Computed values

[PBEsol] wurtzite beryllium sulfide: elastic constant C13 = 39.67 GPa, elastic constant C33 = 221.0 GPa, elastic constant C44 = 54.39 GPa, Poisson's ratio (Hill average) = 0.227, longitudinal speed of sound in a polycrystal = 8.748 km/s, transverse speed of sound in a polycrystal = 5.200 km/s
[PBEsol] rhodium aluminide (space group #194): elastic constant C13 = 153.9 GPa, elastic constant C33 = 361.4 GPa, elastic constant C44 = 61.98 GPa, Poisson's ratio (Hill average) = 0.325, longitudinal speed of sound in a polycrystal = 6.078 km/s, transverse speed of sound in a polycrystal = 3.097 km/s